Calculated properties

Y2FeC2 (space group C2/m), -1.5% biaxial strain in the (001) plane by DFT-PBEsol → maximum first-shell bond length around carbon 1.883 Å, relative change in the (001) interplanar spacing 0.967 %
C6H12 (space group P21/c), at 2 GPa by HSE06+D3 → maximum first-shell bond length around carbon 1.095 Å, (V − V0)/V0 -12.74 %
C2H2N6O4 (space group P21/c), at 1.5 GPa by r²SCAN+D3(BJ) → maximum first-shell bond length around carbon 1.438 Å, (V − V0)/V0 -7.387 %
Ti6C3S2 (space group C2/m), +1% biaxial strain in the (100) plane by DFT-r2SCAN → maximum first-shell bond length around carbon 2.174 Å, relative change in the (100) interplanar spacing -0.696 %